Computed values

reaction Al(N(CH3)2)Cl* → AlCl* + N(CH3)2* on Al/Cu-terminated η2-CuAl(001) (axes b < c < a)
functional: harmonic transition-state theory on RPBE//rev-vdW-DF2
log10 of the forward rate constant in s⁻¹ (200 °C): 3.1
log10 of the forward rate constant in s⁻¹ (300 °C): 5.0
log10 of the forward rate constant in s⁻¹ (400 °C): 6.4
log10 of the backward rate constant in s⁻¹ (300 °C, per site at unit coverages): 10.3